Simulation summary

[DFT (LDA)] monoclinic PdTeI2 [No. 11]: theoretical band gap E_g = 0.00 eV
[DFT-r2SCAN] Ba3Sr [Cmmm]: theoretical band gap E_g = 0.00 eV